Relaxed structures from a DFT study of interstitial O near the interface of Al2O3 on 4H-SiC(0001)

They can include metastable forms and reference structures, such as a clean host or a free molecule. Learned potentials proposed many of the starting structures, and made any amorphous part.

A periodic cell (Al50C75H4O82Si75, charge -2), relaxed in r2SCAN:
286
Lattice="11.0974 0 0 -0.4268 11.0892 0 0.2194 0.2714 24.2736" pbc="T T T"
C 8.178 0.806 0.129
C 10.345 3.129 0.239
C 7.33 3.759 0.221
C 4.298 4.485 0.162
C 6.468 6.697 0.161
C 0.428 8.224 0.196
C 5.586 9.665 0.219
C 0.026 0.167 0.28
C 5.187 1.557 0.336
C 3.45 7.593 0.329
C 8.669 8.945 0.264
C 2.61 10.552 0.314
C 2.236 2.392 0.363
C 1.304 5.29 0.374
C 9.459 6.014 0.418
Si 4.746 6.236 0.745
Si 6.492 0.292 0.804
Si 8.625 2.538 0.783
Si 5.62 3.308 0.836
Si 1.705 7.067 0.845
Si 6.883 8.439 0.772
Si 0.866 9.95 0.805
Si 0.475 1.89 0.881
Si 7.725 5.485 0.856
Si 3.925 9.277 0.939
Si 8.998 10.715 0.874
Si 3.5 1.132 0.999
Si 2.653 4.107 0.979
Si 10.713 4.784 1.045
Si 9.914 7.731 0.974
C 6.473 0.337 2.738
C 8.61 2.553 2.727
C 4.74 6.269 2.7
C 6.907 8.468 2.712
C 0.909 9.975 2.739
C 3.48 1.113 2.845
C 0.503 1.85 2.784
C 5.609 3.311 2.753
C 2.626 4.071 2.839
C 7.733 5.511 2.765
C 1.762 7.016 2.767
C 9.884 7.743 2.837
C 3.897 9.263 2.815
C 9.019 10.698 2.773
C 10.726 4.786 2.881
Si 1.761 0.599 3.406
Si 9.878 1.337 3.389
Si 6.9 2.066 3.359
Si 3.918 2.838 3.434
Si 9.001 4.274 3.412
Si 6.023 5.038 3.374
Si 3.053 5.804 3.403
Si 0.069 6.521 3.447
Si 8.162 7.238 3.393
Si 5.187 7.992 3.355
Si 2.187 8.744 3.396
Si 10.305 9.478 3.403
Si 7.314 10.194 3.376
Si 4.35 10.962 3.424
Si 0.919 3.555 3.453
C 1.765 0.588 5.303
C 9.877 1.335 5.295
C 6.889 2.068 5.275
C 3.907 2.819 5.321
C 0.919 3.546 5.334
C 9.012 4.281 5.308
C 6.027 5.034 5.282
C 3.05 5.781 5.304
C 0.066 6.508 5.33
C 8.164 7.242 5.294
C 5.182 7.983 5.272
C 2.189 8.726 5.3
C 10.307 9.471 5.299
C 7.314 10.194 5.282
C 4.334 10.949 5.312
Si 6.468 0.342 5.91
Si 3.474 1.086 5.923
Si 0.487 1.816 5.931
Si 8.588 2.558 5.918
Si 5.62 3.308 5.914
Si 2.627 4.051 5.935
Si 10.726 4.777 5.935
Si 7.735 5.52 5.917
Si 4.756 6.266 5.918
Si 1.77 7.002 5.939
Si 9.873 7.743 5.919
Si 6.885 8.473 5.912
Si 3.903 9.216 5.915
Si 0.914 9.953 5.927
Si 9.02 10.695 5.912
C 6.459 0.333 7.795
C 3.472 1.077 7.807
C 0.491 1.807 7.818
C 8.583 2.552 7.811
C 5.62 3.304 7.805
C 2.624 4.038 7.824
C 10.725 4.769 7.821
C 7.743 5.518 7.803
C 4.755 6.257 7.81
C 1.768 6.984 7.828
C 9.872 7.737 7.8
C 6.881 8.468 7.801
C 3.9 9.209 7.814
C 0.917 9.938 7.813
C 9.019 10.69 7.801
Si 8.155 0.82 8.432
Si 5.186 1.572 8.419
Si 2.201 2.308 8.444
Si 10.294 3.033 8.432
Si 4.337 4.53 8.441
Si 9.447 6.017 8.443
Si 6.465 6.742 8.449
Si 0.479 8.212 8.449
Si 8.586 8.961 8.436
Si 2.618 10.443 8.45
Si 10.734 11.162 8.44
Si 7.321 3.808 8.453
Si 1.336 5.256 8.46
Si 3.475 7.484 8.454
Si 5.611 9.699 8.45
C 8.136 0.807 10.325
C 5.184 1.576 10.289
C 10.282 3.009 10.311
C 4.335 4.516 10.338
C 9.459 6.022 10.317
C 6.466 6.732 10.329
C 0.481 8.192 10.339
C 8.58 8.959 10.313
C 10.739 11.139 10.329
C 2.208 2.304 10.351
C 7.328 3.817 10.37
C 1.33 5.23 10.368
C 3.464 7.476 10.351
C 5.606 9.693 10.351
C 2.616 10.444 10.352
Si 3.495 1.081 10.947
Si 0.485 1.787 10.905
Si 8.569 2.524 10.895
Si 5.626 3.289 10.926
Si 2.631 4.026 10.946
Si 4.768 6.251 10.949
Si 9.007 10.671 10.91
Si 6.424 0.331 10.969
Si 10.687 4.745 10.953
Si 7.779 5.566 11.027
Si 1.752 6.954 10.958
Si 9.858 7.741 10.965
Si 6.879 8.448 10.995
Si 3.903 9.202 10.953
Si 0.919 9.898 10.974
H 0.521 1.746 12.379
H 4.743 6.22 12.438
O 10.543 4.644 12.533
O 9.062 10.718 12.544
O 6.225 0.429 12.609
O 3.637 1.153 12.621
O 8.454 2.435 12.551
O 5.607 3.184 12.595
O 2.781 4.004 12.624
O 7.949 5.73 12.649
O 1.795 6.903 12.605
O 9.732 7.889 12.616
O 6.903 8.308 12.591
O 3.861 9.312 12.586
O 0.912 9.683 12.614
Al 4.282 10.848 13.485
Al 4.025 2.854 13.552
Al 8.059 7.392 13.572
Al 6.9 2.273 13.715
Al 9.362 4.019 13.684
Al 1.945 8.406 13.72
Al 10.111 9.369 13.738
Al 9.574 0.985 13.779
Al 2.553 5.319 13.981
O 10.342 2.55 14.146
O 10.46 11.042 14.439
O 7.969 0.975 14.598
O 5.114 1.856 14.619
O 7.726 3.701 14.556
O 8.639 8.845 14.636
O 2.71 10.038 14.593
O 3.935 4.294 14.732
O 2.829 6.976 14.711
O 0.431 8.682 14.777
O 2.023 1.575 14.873
O 1.249 4.452 14.947
Al 1.09 10.948 14.875
Al 0.711 2.703 15.096
O 9.742 5.149 15.059
O 5.153 10.449 15.115
O 7.595 6.734 15.228
Al 7.901 5.05 15.732
Al 6.703 11.118 15.777
Al 0.122 5.415 15.964
Al 3.852 9.512 16.035
Al 4.741 1.263 16.249
Al 8.089 8.291 16.268
Al 4.447 4.266 16.424
Al 2.899 7.074 16.489
O 0.984 6.797 16.596
O 4.602 7.921 16.58
Al 0.348 8.509 16.63
O 0.606 10.554 16.61
O 10.972 2.264 16.653
O 6.231 4.246 16.717
O 2.34 8.779 16.849
O 6.401 1.299 16.879
O 7.377 9.958 16.88
O 3.491 10.996 17.044
O 4.029 2.651 17.133
O 9.679 8.384 17.136
O 3.243 5.392 17.198
O 8.806 4.949 17.329
Al 0.26 0.811 17.559
O 0.314 4.582 17.562
Al 6.889 2.845 17.686
O 7.191 7.371 17.715
Al 10.025 3.461 17.773
Al 1.927 10.31 17.878
O 8.56 2.462 18.051
Al 5.396 7.659 18.219
Al 1.861 4.999 18.338
O 1.861 0.948 18.375
Al 8.505 6.354 18.393
O 9.694 11.115 18.527
Al 3.256 2.002 18.6
O 0.599 8.874 18.571
Al 7.076 10.227 18.656
O 5.495 9.468 18.796
O 3.715 7.573 19.041
Al 9.895 8.936 19.013
O 2.34 3.435 19.168
O 10.618 2.573 19.294
O 6.213 3.314 19.333
Al 9.197 1.318 19.422
O 9.733 7.128 19.386
Al 2.031 8.059 19.447
O 2.632 9.85 19.434
O 4.581 1.099 19.51
O 1.567 6.228 19.543
O 5.541 6.226 19.502
O 7.358 0.731 19.551
O 8.141 9.234 19.578
Al 4.254 10.383 19.632
O 8.189 5.317 19.815
Al 6.528 4.926 20.01
Al 0.989 2.832 20.199
Al 6 1.922 20.439
Al 4.214 6.882 20.654
Al 9.409 6.24 20.934
O 10.147 9.468 20.904
O 9.655 0.884 21.15
O 1.59 1.381 21.078
O 0.724 4.222 21.211
O 2.499 7.778 21.226
Al 1.563 5.991 21.392
Al 8.41 9.126 21.373
O 4.333 10.098 21.366
O 3.459 5.416 21.471
O 4.516 2.556 21.6
Al -0.179 11.125 21.564
O 10.985 6.889 21.71
O 8.177 7.333 21.689
O 5.498 7.728 21.715
O 7.299 2.25 21.785
O 6.459 4.983 21.833
O 1.08 9.84 21.998
O 7.114 10.235 21.988
Al 3.063 1.52 22.124
O 9.294 4.672 22.066
Al 2.765 9.416 22.097
Al 8.315 0.794 22.369
Al 7.727 3.876 22.536
Al 6.72 6.715 22.462
Al -0.093 8.545 22.48
Al 5.51 9.424 22.539
Al 4.033 4.122 22.551
Al 10.918 4.245 22.738
O 9.32 9.174 23.111
O 2.931 11.14 23.11
O 11.135 0.686 23.167
O 2.664 2.899 23.168
O 1.257 5.355 23.217
O 3.748 8.532 23.288
H 5.373 1.814 23.517
H 9.741 6.329 23.605

A periodic cell (Al50C75H4O82Si75), relaxed in r2SCAN:
286
Lattice="11.0974 0 0 -0.4268 11.0892 0 0.2194 0.2714 24.2736" pbc="T T T"
C 8.192 0.801 0.106
C 10.355 3.127 0.19
C 7.34 3.768 0.182
C 4.312 4.469 0.175
C 6.496 6.689 0.19
C 8.689 8.923 0.249
C 5.593 9.664 0.242
C 0.071 0.105 0.265
C 5.2 1.548 0.333
C 2.24 2.375 0.375
C 1.317 5.3 0.368
C 9.491 6.017 0.396
C 3.502 7.576 0.381
C 2.605 10.535 0.377
C 0.559 8.274 0.461
Si 6.506 0.287 0.818
Si 0.477 1.872 0.845
Si 8.631 2.539 0.758
Si 5.639 3.301 0.842
Si 4.779 6.214 0.785
Si 6.897 8.435 0.794
Si 9.017 10.7 0.844
Si 7.752 5.479 0.865
Si 3.52 1.129 1.019
Si 2.662 4.093 0.984
Si 10.735 4.777 1.038
Si 1.805 7.016 0.993
Si 9.913 7.727 0.996
Si 3.949 9.268 0.991
Si 0.91 10.017 1.023
C 6.49 0.33 2.742
C 8.624 2.546 2.706
C 4.763 6.251 2.725
C 6.925 8.458 2.722
C 0.511 1.828 2.76
C 5.63 3.301 2.752
C 2.638 4.061 2.841
C 7.758 5.5 2.764
C 9.915 7.735 2.846
C 3.912 9.254 2.849
C 9.039 10.685 2.752
C 3.497 1.103 2.859
C 10.742 4.773 2.871
C 1.801 6.992 2.853
C 0.933 9.977 2.868
Si 9.888 1.326 3.383
Si 6.918 2.057 3.366
Si 3.938 2.829 3.444
Si 9.018 4.259 3.416
Si 6.049 5.024 3.39
Si 8.181 7.227 3.406
Si 5.207 7.977 3.383
Si 10.309 9.473 3.445
Si 7.332 10.186 3.382
Si 4.37 10.956 3.45
Si 1.779 0.613 3.457
Si 0.93 3.538 3.451
Si 3.086 5.773 3.454
Si 0.086 6.5 3.476
Si 2.217 8.732 3.469
C 1.776 0.591 5.333
C 9.886 1.323 5.289
C 6.901 2.057 5.276
C 3.921 2.809 5.326
C 0.929 3.533 5.331
C 9.025 4.268 5.307
C 6.043 5.021 5.29
C 3.068 5.761 5.335
C 0.075 6.495 5.346
C 8.177 7.23 5.299
C 5.194 7.97 5.289
C 2.204 8.714 5.345
C 10.31 9.46 5.324
C 7.325 10.184 5.284
C 4.344 10.94 5.328
Si 6.48 0.333 5.923
Si 3.488 1.08 5.945
Si 0.491 1.811 5.946
Si 8.597 2.546 5.925
Si 5.633 3.296 5.925
Si 10.734 4.762 5.946
Si 7.749 5.506 5.926
Si 4.774 6.251 5.94
Si 9.88 7.73 5.94
Si 6.896 8.463 5.925
Si 3.92 9.206 5.944
Si 9.025 10.688 5.926
Si 2.636 4.033 5.952
Si 1.782 6.985 5.965
Si 0.921 9.947 5.951
C 6.463 0.323 7.804
C 3.478 1.068 7.821
C 0.49 1.799 7.826
C 8.586 2.542 7.814
C 5.625 3.292 7.812
C 2.627 4.022 7.833
C 10.729 4.755 7.827
C 7.75 5.506 7.808
C 4.763 6.244 7.824
C 1.772 6.97 7.843
C 9.876 7.725 7.812
C 6.886 8.458 7.81
C 3.907 9.198 7.832
C 0.919 9.93 7.828
C 9.02 10.683 7.809
Si 8.155 0.813 8.441
Si 5.19 1.562 8.43
Si 10.294 3.023 8.442
Si 8.589 8.952 8.442
Si 10.733 11.156 8.447
Si 2.201 2.296 8.455
Si 7.324 3.796 8.46
Si 4.339 4.517 8.45
Si 1.338 5.242 8.468
Si 9.451 6.004 8.451
Si 6.472 6.729 8.459
Si 3.48 7.47 8.467
Si 0.483 8.2 8.459
Si 5.615 9.689 8.464
Si 2.623 10.433 8.46
C 8.128 0.799 10.333
C 5.18 1.566 10.298
C 10.276 3 10.318
C 4.33 4.504 10.345
C 9.459 6.01 10.322
C 6.468 6.717 10.339
C 0.481 8.18 10.346
C 8.576 8.95 10.315
C 10.731 11.134 10.331
C 2.2 2.293 10.359
C 7.323 3.806 10.378
C 1.327 5.217 10.37
C 3.462 7.46 10.362
C 5.6 9.681 10.365
C 2.614 10.435 10.357
Si 3.488 1.073 10.95
Si 0.477 1.779 10.914
Si 8.563 2.514 10.898
Si 5.618 3.279 10.933
Si 2.624 4.015 10.947
Si 8.999 10.665 10.907
Si 6.416 0.321 10.979
Si 10.687 4.734 10.957
Si 7.782 5.55 11.03
Si 4.768 6.236 10.959
Si 1.749 6.936 10.96
Si 9.855 7.731 10.959
Si 6.874 8.437 10.994
Si 3.894 9.185 10.958
Si 0.911 9.895 10.961
H 0.501 1.741 12.39
H 4.74 6.203 12.449
O 10.555 4.634 12.538
O 9.047 10.721 12.543
O 6.202 0.419 12.621
O 3.618 1.149 12.626
O 8.445 2.432 12.561
O 5.585 3.179 12.604
O 2.758 4.003 12.626
O 1.788 6.878 12.615
O 9.718 7.887 12.61
O 6.887 8.288 12.59
O 3.818 9.286 12.596
O 0.887 9.692 12.602
O 7.971 5.698 12.661
Al 8.07 7.396 13.543
Al 4.247 10.84 13.471
Al 3.988 2.859 13.558
Al 6.867 2.279 13.714
Al 9.321 4.043 13.653
Al 1.925 8.433 13.683
Al 10.095 9.409 13.689
Al 9.542 1.016 13.765
Al 2.517 5.352 13.944
O 10.297 2.582 14.182
O 10.447 11.082 14.414
O 7.938 0.986 14.606
O 5.086 1.865 14.632
O 7.683 3.708 14.563
O 8.618 8.886 14.597
O 2.672 10.086 14.564
O 3.891 4.313 14.734
O 2.826 7.009 14.707
O 0.385 8.683 14.728
Al 1.072 11.01 14.839
O 2.016 1.631 14.87
O 1.219 4.488 14.958
O 9.695 5.186 15.031
Al 0.685 2.737 15.091
O 5.117 10.409 15.105
O 7.571 6.77 15.214
Al 7.882 5.073 15.688
Al 6.64 11.134 15.755
Al 0.066 5.43 15.948
Al 3.775 9.534 16.006
Al 8.067 8.336 16.191
Al 4.686 1.294 16.252
Al 4.383 4.294 16.42
Al 2.773 7.086 16.463
Al 0.295 8.55 16.545
O 0.895 6.822 16.587
O 0.573 10.592 16.574
O 10.976 2.282 16.685
O 6.165 4.299 16.748
O 2.228 8.792 16.727
O 4.466 7.949 16.776
O 6.351 1.314 16.897
O 7.28 9.957 16.879
O 3.441 11.01 17.015
O 3.974 2.671 17.148
O 9.627 8.452 17.085
O 3.195 5.446 17.213
O 8.785 4.945 17.295
Al 0.241 0.804 17.564
O 0.262 4.631 17.591
Al 6.823 2.888 17.687
O 7.192 7.369 17.665
Al 9.997 3.468 17.76
Al 1.909 10.257 17.823
O 8.498 2.516 18.088
Al 5.548 7.75 18.159
Al 1.817 5.067 18.335
Al 8.495 6.357 18.31
O 1.84 0.867 18.443
O 9.627 11.149 18.535
Al 3.197 1.994 18.597
O 0.479 9.017 18.568
Al 6.996 10.299 18.642
Al 9.762 9.022 18.898
O 5.471 9.423 18.897
O 2.29 3.46 19.146
O 2.833 9.474 19.148
O 10.572 2.605 19.31
O 6.076 3.391 19.337
O 9.685 7.163 19.305
Al 9.141 1.378 19.431
O 4.505 1.057 19.523
O 1.692 6.388 19.507
O 5.17 6.457 19.48
O 8.038 9.247 19.528
O 7.293 0.775 19.56
O 7.966 5.462 19.74
Al 4.199 10.347 19.705
Al 1.608 8.338 19.799
Al 6.304 5.068 19.937
Al 0.952 2.884 20.186
Al 5.922 1.96 20.433
Al 9.333 6.264 20.836
O 9.975 9.551 20.86
Al 4.214 6.879 21.006
O 1.531 1.435 21.077
O 9.627 0.956 21.179
O 0.706 4.29 21.184
O 2.654 7.732 21.21
O 1.156 9.691 21.183
Al 8.271 9.148 21.333
Al 1.576 5.968 21.372
O 4.194 10.084 21.434
Al -0.213 11.177 21.41
O 3.455 5.354 21.546
O 10.985 6.925 21.504
O 4.478 2.497 21.619
O 8.16 7.355 21.645
O 7.25 2.291 21.758
O 6.378 5.055 21.78
O 5.557 7.761 21.78
O 9.248 4.724 21.969
O 7.036 10.276 21.977
Al 3.001 1.463 22.14
Al 10.857 8.607 22.139
Al 2.563 9.322 22.302
Al 8.244 0.83 22.358
Al 7.674 3.919 22.474
Al 6.768 6.73 22.519
Al 4.034 4.045 22.606
Al 5.423 9.455 22.588
Al 10.871 4.322 22.713
O 9.302 9.08 23.087
O 2.687 11.036 23.144
O -0.115 11.342 23.116
O 2.654 2.868 23.177
O 1.209 5.447 23.202
O 3.787 8.465 23.314
O 1.082 8.595 23.298
H 5.385 1.794 23.513
H 9.747 6.352 23.58

A periodic cell (Al50C75H4O82Si75), relaxed in r2SCAN:
286
Lattice="11.0974 0 0 -0.4268 11.0892 0 0.2194 0.2714 24.2736" pbc="T T T"
C 8.21 0.797 0.104
C 4.267 4.45 0.143
C 0.098 0.112 0.222
C 10.335 3.134 0.164
C 7.299 3.743 0.205
C 6.476 6.662 0.223
C 0.406 8.201 0.212
C 5.573 9.648 0.221
C 5.177 1.526 0.32
C 2.233 2.344 0.333
C 3.411 7.589 0.255
C 8.658 8.902 0.28
C 1.298 5.256 0.379
C 9.438 5.974 0.442
C 2.556 10.518 0.385
Si 6.501 0.273 0.81
Si 0.467 1.883 0.839
Si 8.625 2.535 0.76
Si 5.601 3.28 0.835
Si 4.737 6.193 0.754
Si 6.872 8.393 0.822
Si 7.714 5.437 0.906
Si 1.706 7.026 0.876
Si 8.99 10.657 0.866
Si 3.512 1.103 1.039
Si 2.655 4.062 0.992
Si 10.707 4.739 1.05
Si 9.893 7.682 1.012
Si 3.953 9.207 1
Si 0.862 9.833 0.953
C 6.474 0.309 2.732
C 8.605 2.529 2.71
C 5.596 3.278 2.749
C 4.726 6.236 2.703
C 6.9 8.438 2.735
C 0.491 1.808 2.751
C 2.618 4.027 2.842
C 7.723 5.472 2.793
C 1.755 6.979 2.781
C 3.893 9.211 2.837
C 0.901 9.92 2.81
C 9.031 10.668 2.753
C 3.478 1.074 2.867
C 10.719 4.747 2.882
C 9.876 7.704 2.858
Si 1.753 0.569 3.425
Si 9.871 1.313 3.386
Si 6.897 2.041 3.364
Si 8.996 4.237 3.432
Si 6.013 4.998 3.393
Si 3.045 5.76 3.423
Si 8.154 7.198 3.423
Si 5.19 7.942 3.394
Si 2.187 8.689 3.449
Si 10.288 9.433 3.446
Si 7.313 10.166 3.388
Si 4.354 10.927 3.446
Si 3.915 2.803 3.456
Si 0.91 3.513 3.456
Si 0.061 6.477 3.469
C 1.756 0.56 5.31
C 9.87 1.305 5.288
C 6.884 2.038 5.274
C 3.903 2.788 5.33
C 0.912 3.511 5.332
C 9.006 4.249 5.317
C 6.017 5.002 5.29
C 3.043 5.746 5.313
C 0.059 6.474 5.34
C 8.157 7.21 5.309
C 5.178 7.947 5.29
C 2.188 8.691 5.326
C 10.294 9.439 5.321
C 7.311 10.166 5.283
C 4.331 10.914 5.32
Si 6.465 0.314 5.925
Si 3.468 1.056 5.938
Si 0.478 1.788 5.943
Si 8.581 2.528 5.931
Si 5.614 3.277 5.931
Si 2.619 4.017 5.949
Si 7.727 5.487 5.934
Si 4.75 6.23 5.94
Si 9.865 7.709 5.942
Si 6.881 8.444 5.933
Si 3.902 9.183 5.941
Si 0.906 9.924 5.947
Si 9.012 10.671 5.929
Si 10.72 4.743 5.95
Si 1.764 6.965 5.96
C 6.453 0.306 7.802
C 3.466 1.052 7.813
C 0.482 1.783 7.821
C 8.575 2.526 7.816
C 5.615 3.277 7.812
C 2.618 4.01 7.829
C 10.72 4.741 7.828
C 7.736 5.492 7.812
C 4.751 6.229 7.822
C 1.762 6.955 7.835
C 9.866 7.711 7.811
C 6.875 8.443 7.813
C 3.895 9.181 7.826
C 0.91 9.913 7.822
C 9.01 10.668 7.807
Si 8.146 0.799 8.447
Si 5.18 1.548 8.431
Si 10.286 3.008 8.444
Si 8.58 8.94 8.448
Si 10.725 11.141 8.446
Si 2.193 2.283 8.455
Si 7.314 3.783 8.469
Si 4.33 4.502 8.454
Si 1.33 5.229 8.47
Si 9.441 5.991 8.454
Si 6.461 6.716 8.467
Si 3.469 7.455 8.466
Si 0.475 8.183 8.459
Si 5.603 9.672 8.466
Si 2.614 10.419 8.459
C 8.124 0.79 10.334
C 5.177 1.558 10.295
C 10.272 2.992 10.319
C 4.328 4.494 10.344
C 9.455 6.005 10.321
C 6.465 6.711 10.348
C 0.481 8.168 10.343
C 8.574 8.944 10.319
C 10.728 11.124 10.325
C 2.199 2.284 10.359
C 7.321 3.801 10.382
C 1.326 5.209 10.369
C 3.457 7.447 10.355
C 5.593 9.666 10.363
C 2.612 10.426 10.354
Si 0.475 1.769 10.912
Si 8.557 2.507 10.909
Si 5.617 3.27 10.941
Si 8.996 10.661 10.918
Si 6.411 0.307 10.979
Si 3.49 1.066 10.957
Si 2.623 4.007 10.956
Si 10.687 4.73 10.953
Si 7.783 5.547 11.045
Si 4.763 6.226 10.959
Si 1.749 6.926 10.969
Si 9.855 7.726 10.966
Si 6.875 8.431 11.006
Si 3.886 9.17 10.955
Si 0.909 9.886 10.952
H 0.501 1.732 12.386
H 4.731 6.198 12.449
O 10.568 4.654 12.533
O 9.057 10.733 12.548
O 6.197 0.379 12.608
O 3.632 1.145 12.626
O 8.441 2.435 12.566
O 5.59 3.185 12.606
O 2.766 4.014 12.631
O 1.818 6.876 12.624
O 9.738 7.898 12.613
O 6.911 8.298 12.602
O 3.796 9.253 12.595
O 0.891 9.685 12.588
O 7.99 5.715 12.671
Al 4.272 10.819 13.476
Al 3.974 2.867 13.581
Al 8.106 7.432 13.571
Al 9.345 4.099 13.674
Al 1.991 8.477 13.676
Al 10.168 9.428 13.692
Al 9.563 1.045 13.765
Al 6.89 2.332 13.751
Al 2.561 5.414 13.937
O 10.319 2.621 14.165
O 10.515 11.129 14.368
O 2.709 10.155 14.528
O 7.959 1.015 14.612
O 5.126 1.91 14.63
O 7.718 3.761 14.574
O 8.7 8.91 14.625
O 3.927 4.366 14.734
O 2.908 7.076 14.695
O 0.441 8.694 14.732
O 2.062 1.747 14.813
Al 1.135 11.117 14.817
O 1.253 4.574 14.946
O 9.741 5.24 15.041
Al 0.71 2.833 15.065
O 5.199 10.378 15.077
O 7.602 6.821 15.242
Al 7.901 5.123 15.719
Al 6.677 11.156 15.784
Al 0.118 5.51 15.963
Al 3.838 9.612 16.007
Al 8.152 8.382 16.232
Al 4.725 1.432 16.266
Al 4.436 4.393 16.424
Al 2.862 7.172 16.453
O 0.594 10.689 16.547
O 1 6.877 16.612
Al 0.393 8.601 16.552
O 11.017 2.408 16.663
O 6.227 4.363 16.748
O 2.288 8.884 16.69
O 4.531 8.032 16.837
O 6.38 1.362 16.886
O 7.395 10.013 16.912
O 3.44 11.144 16.869
O 9.729 8.415 17.141
O 4.028 2.793 17.173
O 3.268 5.548 17.224
O 8.847 5.036 17.296
Al 0.271 0.926 17.536
O 0.309 4.736 17.614
Al 6.853 2.917 17.692
Al 10.008 3.577 17.745
O 7.303 7.456 17.722
Al 1.958 10.462 17.733
O 8.529 2.576 18.015
Al 5.638 7.808 18.21
Al 1.871 5.206 18.347
Al 8.604 6.421 18.344
O 1.868 1.042 18.381
O 10.13 0.215 18.538
Al 3.242 2.125 18.636
O 0.607 9.044 18.599
Al 7.198 10.319 18.712
Al 9.966 8.901 18.968
O 5.646 9.467 18.959
O 2.867 9.783 19
O 2.319 3.604 19.151
O 10.505 2.805 19.324
O 6.137 3.407 19.348
O 4.574 1.107 19.444
Al 9.195 1.478 19.426
O 9.829 7.117 19.414
O 5.34 6.459 19.489
O 7.415 0.811 19.573
O 1.802 6.517 19.568
O 8.328 9.332 19.624
O 8.044 5.475 19.732
Al 1.923 8.371 19.693
Al 4.3 10.35 19.734
Al 6.392 5.069 19.935
Al 0.9 3.118 20.142
Al 5.873 1.976 20.445
O 3.547 8.33 20.568
Al 9.3 6.195 20.902
Al 4.43 6.955 21.008
O 1.299 1.789 21.144
O 0.665 4.515 21.122
O 10.365 9.512 21.083
O 9.707 0.956 21.193
O 1.78 10.72 21.218
Al 1.492 6.154 21.42
Al 8.549 9.186 21.425
Al -0.054 11.269 21.372
O 4.381 2.559 21.523
O 4.497 10.453 21.507
O 3.434 5.579 21.603
O 1.47 8.139 21.581
O 8.217 7.39 21.66
O 7.198 2.268 21.794
O 6.404 5.111 21.78
O 10.739 6.634 21.918
O 5.704 7.864 21.885
Al 2.843 1.262 21.966
O 9.146 4.616 21.976
Al 2.828 9.426 21.99
O 7.245 10.294 22.001
Al 8.306 0.875 22.312
Al 7.598 3.893 22.498
Al 3.882 4.057 22.526
Al -0.092 8.377 22.49
Al 5.663 9.582 22.51
Al 6.856 6.762 22.551
Al 10.823 4.498 22.659
O 0.455 0.265 23.155
O 2.679 2.721 23.178
O 1.325 5.333 23.236
O 3.617 8.295 23.171
O 9.315 9.082 23.163
O 2.791 10.937 23.283
H 5.309 1.778 23.502
H 9.675 6.32 23.628
